First-principles data

β-trisilicon tetranitride, P63 before optimization
functional: r2SCAN
structural energy difference relative to the P63/m form: 0.02 meV/atom